With r²SCAN, we obtain for Cu3Ru3Nb2 (space group P-3m1, No. 164) an average volume per atom of 14 Å³ per atom.
With HSE03, we obtain for a Pt dopant on a Ni site (12-fold site) in CeNi9Si2 (space group I4_1/amd, No. 141) (substitution level 1/18) a density of states within about 0.4 eV of the Fermi energy of 0.611 states/eV per atom.
Calculations on TaCu2(11-20) surface (space group P6/mmm, No. 191) (slab thickness = 4.2 Å) with PET-OMat-S (machine-learned potential) yield an E_surf of 1.8 J/m².
With GGA-PBEsol, we obtain for NbVF6 (space group Fm-3m, No. 225) (remark: not the ground state) a density of states within about 0.4 eV of the Fermi energy of 0.695 states/eV per atom, a spin polarization P close to the Fermi level of -36.11 % and a largest atomic spin magnetic moment of 2.052 μ_B.
With MACE-MPA-0 (machine-learned potential), we obtain for YbNi2AsP (space group Fmm2, No. 42) a ΘD (elastic) of 330.0 K.
Calculations on a neutral Cu-on-Mg antisite defect (13-fold site) in Mg4IrCu (space group P4/mmm, No. 123) (periodic cell with 24 atoms) with optB88-vdW yield a density of states within about 0.4 eV of the Fermi energy of 0.311 states/eV per atom.
Calculations on Co2NiAl (space group R3m) with GGA-PBEsol yield a density of states within about 0.2 eV of the Fermi energy of 1.069 states/eV per atom, a spin polarization P close to the Fermi level of -45.79 % and a largest atomic spin magnetic moment of 1.698 μ_B.
Calculations on a neutral missing S atom in FeCo2S4 (space group I4_1/amd, No. 141) (periodic cell with 28 atoms) with GGA-PBEsol (remark: doubtful: the cell isn't fully relaxed) yield a density of states within about 0.4 eV of the Fermi energy of 0.747 states/eV per atom, a spin polarization P close to the Fermi level of -2.95 %, a total spin magnetic moment of the cell of 2.585 μ_B and a largest atomic spin magnetic moment of 2.386 μ_B.